Ta2GeO6 (Cc) was studied in HSE06 hybrid DFT, where its theoretical widest band gap in the vicinity of the Fermi level equals 3.380 eV and its theoretical highest occupied to lowest unoccupied eigenvalue gap equals 3.380 eV.